First-principles data

We ran one-shot HSE06 on r²SCAN+rVV10 orbitals and geometries on a substrate-free Hf0.5Zr0.5O2 film with a thickness of 12 cation layers, cut parallel to the (101) plane of the polar Pca21 crystal ([001] polar axis, Hf and Zr on alternating atomic planes, coverage per 37 Å² of 1 OH⁻ (positive face) and 1 H⁺ (negative face)) (remark: this method missed its lab check; sensitive to the arrangement of H; the k-mesh can miss a band edge) and found that its IE from the bulk valence band edge (P⁺ face) is 7.08 eV and its ionization energy from the bulk VBM at the negative polar surface is 6.66 eV.